First-principles data

Crystal	Space group	System	Functional	Remark	Result
ordered Sn₀.₇₅Ge₀.₂₅Se	Pm	-2.25% uniaxial deformation along [010]	rVV10	without LO-TO splitting	ω_max(Γ) 192 cm^-1
IrNaAgKH₆	F4̄3m	-	r²SCAN	-	D_calc 5.480 g/cm³; average nearest-neighbour interatomic distance 1.922 angstrom; unit-cell parameter a 7.642 angstrom; average bond length from K to its 12 closest atoms 2.713 angstrom; average bond length from Ag to its 12 closest atoms 2.713 angstrom
V₃NbCN₃	P3m1	lattice fixed to that of NbW₃CN₃	r²SCAN	-	phonon resistivity ρph perpendicular to c at T = 300 K 46.22 μΩ cm; phonon-limited resistivity along the c axis at 300 K 423.9 μΩ cm; EPC constant λ 0.449; electronic MFP λe (T = 300 K) 3.039 nm
Sn₆SiC	P3m1	-	optB88-vdW	-	lowest zone-center optical phonon frequency (negative if imaginary) 26.52 cm^-1